Simulation summary

transition-state theory on optB88-vdW//r²SCAN+rVV10 gives the reaction SiH2(NEt2)2 → SiH2(NEt2)2* (between the inhibitors; SiH2(NEt2)2 = bis(diethylamino)silane) at a full inhibitor layer of (dimethylamino)trimethylsilane (bound by SiMe3(NMe2) → SiC5H14N* + ½ H2; 1.9 per nm²) on bare Ru(0001) (1.57 nm² cell, gas at 10 Pa) (remark: not checked against measurements; from a constrained structure, not a true saddle; the inhibitors move aside, over an unknown barrier; the top may be a constrained point on the way into the layer; with estimated vibrations) a common logarithm of the forward reaction rate coefficient (per second, from the adsorbed state) at 250 °C of 7.8.

transition-state theory on rev-vdW-DF2//r²SCAN+rVV10 predicts that the reaction HfCp2Cl2 → Hf(C5H5)2Cl* + Cl* (HfCp2Cl2 = dichlorobis(cyclopentadienyl)hafnium) on amorphous HfO₂ surface with an OH density of 6.7 nm⁻² (1.19 nm² cell, gas at 10 Pa) (remark: this method missed its lab check on sticking probabilities; a lower path may exist; one patch of a glass that a learned potential made) has a common logarithm of the forward reaction rate coefficient (per second, from the adsorbed state) at 250 °C of 5.0.

transition-state theory on HSE06-D3(BJ)//r²SCAN+rVV10 gives the reaction [C2H3O2]* + Ru(EtCp)2 → EtCp* + [C2H3O2]Ru(EtCp) (Ru(EtCp)2 = bis(ethylcyclopentadienyl)ruthenium) at a full inhibitor layer of acetic acid (bound by AcOH + OH* → C2H3O2* + H2O; 3.4 per nm²), less one molecule per cell, on model native oxide of W: a-WO₃, 4.1 OH nm⁻² (1.46 nm² cell, gas at 10 Pa) (remark: not checked against measurements; a higher saddle may lie on the way; an inhibitor lifts off the surface, over an unknown barrier; from a constrained structure, not a true saddle; its electronic state is in doubt; may be too low, as electrons probably enter the slab's coarsely sampled conduction band; one patch of a glass that a learned potential made; with estimated vibrations) a common logarithm of the forward reaction rate coefficient (per second, from the adsorbed state) at 250 °C of -13.8.

transition-state theory on optB88-vdW//r²SCAN+rVV10 gives the reaction [C5H7O2]* + HfCl4 → Cl* + [C5H7O2]HfCl3* at a full inhibitor layer of acetylacetone (enol) (bound by Hacac + OH* → C5H7O2* + H2O; 2.0 per nm²), less one molecule per cell, on amorphous TiO₂ surface with an OH density of 4.1 nm⁻² (1.46 nm² cell, gas at 10 Pa) (remark: not checked against measurements; from a constrained structure, not a true saddle; one patch of a glass that a learned potential made; with estimated vibrations) a common logarithm of the forward reaction rate coefficient (per second, from the adsorbed state) at 250 °C of 7.3.

transition-state theory on HSE06-D3(BJ)//r²SCAN+rVV10 gives the reaction [C5H9O2]* + MoCl5 → Cl* + [C5H9O2]MoCl4 at a full inhibitor layer of pivalic acid (bound by tBuCOOH + OH* → C5H9O2* + H2O; 2.8 per nm²), less one molecule per cell, on amorphous SiO2 with 4.1 OH per nm² (1.45 nm² cell, gas at 10 Pa) (remark: not checked against measurements; a higher saddle may lie on the way; an unconfirmed saddle; one patch of a glass that a learned potential made; the slab has a lower form; with estimated vibrations) a common logarithm of the forward reaction rate coefficient (per second, from the adsorbed state) at 400 °C of -5.2.

transition-state theory on optB88-vdW//r²SCAN+rVV10 predicts that the reaction EtSH → SEt* + H* (by S-H scission, opening one of the surface's Si-N bonds; EtSH = ethanethiol) on amorphous Si3N4 with 4.3 NH2 and 4.3 NH per nm² (1.16 nm² cell, gas at 10 Pa) (remark: r2SCAN+rVV10 missed its lab check on sticking probabilities; its edge-sharing tetrahedra may be unusually reactive; one patch of a glass that a learned potential made; the slab has a lower form; with estimated vibrations) has a common logarithm of the forward reaction rate coefficient (per second, from the adsorbed state) at 250 °C of 4.3.

transition-state theory on optB88-vdW//r²SCAN+rVV10 predicts that the reaction MoCl5 → MoCl4* + Cl* at a full inhibitor layer of butanethiol (bound by BuSH → C4H9S* + ½ H2; 6.1 per nm²), less one molecule per cell, on Cu (111), bare (1.48 nm² cell, gas at 10 Pa) (remark: not checked against measurements; each molecule is taken to wait as the bound ion; from a constrained structure, not a true saddle; includes a rearrangement of the surface; the adsorbed precursor is ionized, so this holds only at about one per cell; the inhibitors move aside, over an unknown barrier; the top may be a constrained point on the way into the layer; with estimated vibrations) has a common logarithm of the forward reaction rate coefficient (per second, from the adsorbed state) at 400 °C of 6.8.

transition-state theory on rev-vdW-DF2//r²SCAN+rVV10 predicts that the reaction O-H* + Mo(C6H6)2 → O-Mo(C6H6)(C6H6·H)* on model native oxide of Cu: Cu₂O(100), bridging OH coverage 5.6 per nm² (1.43 nm² cell, gas at 10 Pa) (remark: this method missed its lab check on sticking probabilities; a lower path may exist; with estimated vibrations) has a common logarithm of the forward reaction rate coefficient (per second, from the adsorbed state) at 250 °C of -0.6.

transition-state theory on HSE06-D3(BJ)//r²SCAN+rVV10 gives the reaction O-[C3H9Si]* + MoOF4 → O-MoOF3* + [C3H9Si]F at a full inhibitor layer of (dimethylamino)trimethylsilane (bound by SiMe3(NMe2) + H* → SiC3H9* + C2H7N; 2.7 per nm²), less one molecule per cell, on amorphous Al₂O₃ surface with an OH density of 7.2 nm⁻² (1.11 nm² cell, gas at 10 Pa) (remark: not checked against measurements; an unconfirmed saddle; one patch of a glass that a learned potential made; the slab has a lower form; with estimated vibrations) a common logarithm of the forward reaction rate coefficient (per second, from the adsorbed state) at 400 °C of 3.3.

transition-state theory on rev-vdW-DF2//r²SCAN+rVV10 predicts that the reaction N-H* + HfCp(OMe)3 → N-Hf(OMe)3* + CpH (HfCp(OMe)3 = (cyclopentadienyl)trimethoxohafnium) on AlN(0001) with θ(NH₂) = 0.75 and θ(NH₃) = 0.25 per top-layer Al atom (1.00 nm² cell, gas at 10 Pa) (remark: this method missed its lab check on sticking probabilities; a lower path may exist; the polar slab has an unscreened field; with estimated vibrations) has a common logarithm of the forward reaction rate coefficient (per second, from the adsorbed state) at 250 °C of -5.5.

transition-state theory on rev-vdW-DF2//r²SCAN+rVV10 gives the reaction O-H* + Ru(EtCp)2 → O-Ru(EtCp)* + EtCpH (Ru(EtCp)2 = bis(ethylcyclopentadienyl)ruthenium) on wurtzite CoO(0001) with 5.7 bridging OH per nm² (a model of cobalt's native oxide) (1.40 nm² cell, gas at 10 Pa) (remark: this method missed its lab check on sticking probabilities; this method nearly closes the oxide's gap) a common logarithm of the forward reaction rate coefficient (per second, from the adsorbed state) at 250 °C of -3.5.

transition-state theory on ωB97M-V//r²SCAN+rVV10 gives the reaction MoO2Cl2 → MoO2Cl* + Cl* on amorphous MoO3 with 4.1 OH per nm² (a model of molybdenum's native oxide) (1.46 nm² cell, gas at 10 Pa) (remark: r2SCAN+rVV10 missed its lab check on sticking probabilities; a lower path may exist; from a constrained structure, not a true saddle; one patch of a glass that a learned potential made; with estimated vibrations) a common logarithm of the forward reaction rate coefficient (per second, from the adsorbed state) at 250 °C of 9.3.

transition-state theory on rev-vdW-DF2//r²SCAN+rVV10 predicts that the reaction O-[C4H12NSi]* + Ru(EtCp)2 → O-Ru(EtCp)* + [C4H12NSi]EtCp* (Ru(EtCp)2 = bis(ethylcyclopentadienyl)ruthenium) at a full inhibitor layer of bis(dimethylamino)dimethylsilane (bound by SiMe2(NMe2)2 + H* → SiC4H12N* + C2H7N; 2.3 per nm²), less one molecule per cell, on hydroxylated m-ZrO₂(1̄11), bridging OH coverage 4.5 nm⁻² (1.33 nm² cell, gas at 10 Pa) (remark: not checked against measurements; from a constrained structure, not a true saddle; with estimated vibrations) has a common logarithm of the forward reaction rate coefficient (per second, from the adsorbed state) at 250 °C of -51.1.

transition-state theory on ωB97M-V//r²SCAN+rVV10 gives the reaction HfCp(NMe2)3 → Hf(C5H5)(NMe2)2* + NMe2* (HfCp(NMe2)3 = (cyclopentadienyl)tris(dimethylamido)hafnium) on amorphous Ta₂O₅ surface with an OH density of 4.7 nm⁻² (1.27 nm² cell, gas at 10 Pa) (remark: r2SCAN+rVV10 missed its lab check on sticking probabilities; one patch of a glass that a learned potential made; the slab has a lower form; with estimated vibrations) a common logarithm of the forward reaction rate coefficient (per second, from the adsorbed state) at 250 °C of 9.1.

transition-state theory on optB88-vdW//r²SCAN+rVV10 predicts that the reaction O-H* + HfCl4 → O-HfCl3* + HCl at a full inhibitor layer of butanethiol (bound by BuSH + OH* → C4H9S* + H2O; 5.2 per nm²) on amorphous InGaZnO4 with 6.9 OH per nm² (1.16 nm² cell, gas at 10 Pa) (remark: not checked against measurements; a higher saddle may lie on the way; from a constrained structure, not a true saddle; one patch of a glass that a learned potential made; the slab has a lower form; the true top may be higher; with estimated vibrations) has a common logarithm of the forward reaction rate coefficient (per second, from the adsorbed state) at 250 °C of 2.8.

transition-state theory on rev-vdW-DF2//r²SCAN+rVV10 predicts that the reaction HfCl4 → HfCl4* (between the inhibitors) at a full inhibitor layer of (dimethylamino)trimethylsilane (bound by SiMe3(NMe2) → SiC5H14N* + ½ H2; 2.0 per nm²) on bare Mo(110) (1.54 nm² cell, gas at 10 Pa) (remark: not checked against measurements; from a constrained structure, not a true saddle; the inhibitors move aside, over an unknown barrier; the top may be a constrained point on the way into the layer; with estimated vibrations) has a common logarithm of the forward reaction rate coefficient (per second, from the adsorbed state) at 250 °C of 9.1.